the third transition state in the aqueous cleavage of the Si-Si bond of Si(OH)3-SiH2PH2 (a cluster model of phosphorus-doped silicon) by HF, 3 further explicit waters, etchant at 1 mol/L, associative path; at this point: H transfer | B3LYP-D4/C-PCM | length of the Si–Si bond to the leaving group 4.014 angstrom | magnitude of the imaginary frequency ν‡ 452 cm⁻¹
third intermediate in the aqueous cleavage of the Si-Si bond of SiH2-SiH2 in the ring SiH2(SiH2)5 (a cluster model of amorphous silicon) by F⁻, 3 further explicit waters, etchant at 1 mol/L, associative path; at this point: with the bond broken and a new group on the center | B3LYP-D4/C-PCM | length of the Si–Si bond to the leaving group 4.664 angstrom